Sc4IrAu2Zn (R-3m)
functional: PET-OMAD-S (machine-learned potential)
C44: 30.65 GPa
Poisson's ratio (Voigt–Reuss–Hill average): 0.336
polycrystalline longitudinal elastic wave velocity vl: 4.157 km s⁻¹
polycrystalline transverse sound velocity: 2.066 km s⁻¹
elastic-constant Debye temperature TD: 263.5 K

trigonal indium gallium phosphide (InGaP2) (#156), -3% biaxial strain in the (0001) plane
functional: HSE06
V/N: 21.9 Å3/atom

triclinic V3Mn2ReCo3Pt3 (#2), -1.5% biaxial strain in the (100) plane
functional: r2SCAN
remark: doubtful
DOS near EF (about ±0.4 eV): 0.700 states/eV per atom
spin polarization around the Fermi energy: -35.97 %
largest local spin magnetic moment μ_spin: 3.492 μB
strain-induced change in total energy: 7.387 meV per atom
⟨σ∥⟩ (tension positive): -6.078 GPa

hexagonal scandium tin nitride (Sc3SnN2) (#194)
functional: SevenNet-l3i5 (machine-learned potential)
C44: 50.75 GPa
Poisson's ratio (Voigt–Reuss–Hill average): 0.308
polycrystalline longitudinal elastic wave velocity vl: 6.441 km s⁻¹
polycrystalline transverse sound velocity: 3.390 km s⁻¹
elastic-constant Debye temperature TD: 451.7 K

rhombohedral cesium strontium beryllium fluoride (Cs2SrBe2F8) (#166)
functional: SevenNet-0+D3(BJ) (machine-learned potential)
V/N: 16.1 Å3/atom

La2Y4Au4ZnAgIn6 (Imm2)
functional: HSE06
formation energy: -0.74 eV per atom

tetragonal barium ruthenium iron oxide (Ba2RuFeO6) (#139)
functional: PBEsol
remark: doubtful
V/N: 12.5 Å3/atom

cubic samarium iridium boride (SmIr3B) (#221)
functional: LDA
magnetic moment: 1.02 μB per atom

orthorhombic Ca-Pt-Al compound Ca2Pt2Al (#71)
functional: PET-OMat-S (machine-learned potential)
lowest zone-centre optic mode frequency (negative when imaginary): 87.21 cm^-1

In2PbZrO6 (R3)
functional: LDA
calculated direct gap Eg,dir: 2.688 eV

rhombohedral Mg2Zn5S4Se3 (#160)
functional: PET-MAD-S 1.6 (machine-learned potential)
lowest zone-centre optic mode frequency (negative when imaginary): 27.81 cm^-1

orthorhombic PbCd2Se2Te (#71)
functional: PET-OMAD-S (machine-learned potential)
lowest zone-centre optic mode frequency (negative when imaginary): -66.88 cm^-1

monoclinic vanadium rhenium sulfide (V2ReS6) (#8), on the lattice of Ta2ReS6
functional: vdW-DF3-opt2
DOS near EF (about ±0.2 eV): 0.454 states/eV per atom

rhombohedral yttrium copper fluoride (YCuF6) (#166)
functional: BLYP
largest local spin magnetic moment μ_spin: 0.044 μB

Cd2Zn4Se3S3 (P1)
functional: Stillinger-Weber (force field)
remark: without LO-TO splitting
ω_max(Γ): 441 cm^-1

CsPbCO3H (P-6m2), at 3 GPa
functional: HSE06@PBE
calculated direct gap Eg,dir: 1.689 eV

In2ZrC (P63/mmc)
functional: BEEF-vdW
bulk modulus K: 88 GPa

monoclinic PdSnTeSe3 (#4)
functional: PET-MAD-S 1.6 (machine-learned potential)
V/N: 27.4 Å3/atom

orthorhombic Pt-Co compound PtCo3 (#44)
functional: PBEsol
V/N: 11.7 Å3/atom

monoclinic ZrMo2Se4Te2 (#8), +1.5% biaxial strain in the (010) plane
functional: HISS+SOC
calculated band-gap energy: 0.00 eV

hexagonal zinc telluride (ZnTe) (#181), -1.2% biaxial strain in the (11-20) plane
functional: HSE06
calculated band-gap energy: 1.26 eV
experiment: unstrained ZnTe (cubic, F-43m): band gap 2.25 eV (300 K)

monoclinic C22H18N4O6S2 (#14)
functional: r²SCAN+D3(BJ)
remark: doubtful
CBM effective mass: 5.28 mₑ

tetragonal Co-Ti-Cu compound CoTi3Cu4 (#99), +1.8% shear strain between [110] and [001]
functional: PBEsol
reflectivity R(λ = 589 nm): 62.76 %
refractive index n (λ = 589 nm): 2.672
589 nm extinction coefficient: 3.901
refractive index n (λ = 193 nm): 1.069
193 nm extinction coefficient: 1.989

tetragonal TlHBr2 (#140), +1.5% shear strain between [110] and [001]
functional: TASK
direction-averaged hole mass mh (harmonic mean): 0.735 mₑ